Computed values

HSE06 predicts that N on O's site next to a vacancy of O in monoclinic ZrO2 [P21/c] (charge 0, spin 1/2, on the O site with 4 Zr at a mean 2.21 Å and the O site with 3 Zr at a mean 2.09 Å, about C1 symmetry, nucleus: Zr with 7 O at 2.06 to 2.28 Å, 3.39 Å from the atom with the most spin) (remark: not checked against measurements) has a quadrupole coupling eQVzz/h of ⁹¹Zr of -26.4 MHz and a field-gradient asymmetry η of 0.28.
PBEsol on HSE06 geometries gives C incorporated on the O sublattice in ordered Hf0.5Zr0.5O2 [Pc] (polar orthorhombic phase, Hf and Zr in alternate (001) planes, charge -1, spin 1/2, on the O site with 2 Hf and 2 Zr at a mean 2.19 Å, about C1 symmetry, nucleus: Zr with 6 O at 2.04 to 2.32 Å and 1 C at 2.19 Å, 2.19 Å from the atom with the most spin) (remark: this charge is never the stable one) a quadrupole coupling eQVzz/h of ⁹¹Zr of -20.4 MHz and a net spin on the atom (in its Voronoi cell) of 0.072 electrons.